Calculated properties

| compound | space group | case | functional | result |
|---|---|---|---|---|
| MgHfN₂ | #141 | - | HSEsol | static dielectric constant κ 38.0 |
| GdCuAl4 | Cmcm | (112) surface | r²SCAN | F adsorption energy (r2SCAN) -2.285 eV |
| Ca₂PbO₄ (calcium orthoplumbate) | #55 | - | r2SCAN+rVV10 | calculated density 6.11 g/cm3; ΔE vs. competing phases -46 meV/atom; E_coh 5.13 eV atom⁻¹ |
| Laves phase Ti₂Ni₃Si | - | - | GGA-PBEsol | calculated density 6.80 g/cm3; ΔE vs. competing phases 25 meV/atom; total DOS at the Fermi energy 0.97 per eV per atom |
| Ca₃Ni₂In₃ | #189 | (112̄1) face, non-spin-polarized | r²SCAN | surface formation energy 0.72 J m⁻² |
| Ca4In2N | I41/amd | (101) surface | r²SCAN | electron work function 2.58 eV |
| CaAu4Cd2 | I4/mmm | - | r²SCAN | bulk elastic modulus 95 GPa |
| alpha-barium diphosphate | - | (101) face | r2SCAN+rVV10 | surface formation energy 0.86 J m⁻² |